Formula & System & Theory & Remark & Result \\
\hline
clean (110) surface of tungsten & reaction MoCl5 → MoCl4* + Cl* at a full inhibitor layer of aniline (bound by aniline → C6H6N* + ½ H2; 2.0 per nm²), 1.48 nm² cell, gas at 10 Pa & transition-state theory on optB88-vdW//r2SCAN+rVV10 & not checked against measurements; an unconfirmed saddle; its electronic state is in doubt; other bonds change too; with estimated vibrations & log10 of the reverse rate constant in s⁻¹ at 400 °C 10.4; lg of the reactive collision probability at the surface at 400 °C 0.0 \\
clean TiN(100) & reaction MoOF4 → MoOF3* + F* at a full inhibitor layer of butanethiol (bound by BuSH → C4H9S* + ½ H2; 5.6 per nm²), less one molecule per cell,, 1.78 nm² cell, gas at 10 Pa & transition-state theory on rev-vdW-DF2//r2SCAN+rVV10 & not checked against measurements; from a constrained structure, not a true saddle; the inhibitors move aside, over an unknown barrier; the reference layer relaxed to a lower form; the top may be a constrained point on the way into the layer; with estimated vibrations & log10 of the reverse rate constant in s⁻¹ at 400 °C 5.6 \\
amorphous HfO$_2$ surface bearing 6.7 OH groups per nm² & reaction [C6H13S]* + HfCl4 → Cl* + [C6H13S]HfCl3 at a full inhibitor layer of hexanethiol (bound by HexSH + OH* → C6H13S* + H2O; 4.2 per nm²), 1.19 nm² cell, gas at 10 Pa & transition-state theory on rev-vdW-DF2//r2SCAN+rVV10 & not checked against measurements; from a constrained structure, not a true saddle; in the adsorbed product the ligand only bridges to the surface; one patch of a glass that a learned potential made; other bonds change too; the top may be a constrained point on the way into the layer; with estimated vibrations & log10 of the reverse rate constant in s⁻¹ at 250 °C 7.1 \\
clean (0001) surface of ruthenium & reaction [CH3O3S]* + Ru(tmm)(CO)3 → [CH3O3S]Ru(tmm)(CO)2* + CO (Ru(tmm)(CO)3 = tricarbonyl(trimethylenemethane)ruthenium) at a full inhibitor layer of methanesulfonic acid (bound by MeSO3H → CH3SO3* + ½ H2; 5.7 per nm²), 1.57 nm² cell, gas at 10 Pa & transition-state theory on r2SCAN+rVV10 & not checked against measurements; a product has no bond to the surface, and might desorb; an unconfirmed saddle; with estimated vibrations & log10 of the reverse rate constant in s⁻¹ at 250 °C 4.6 \\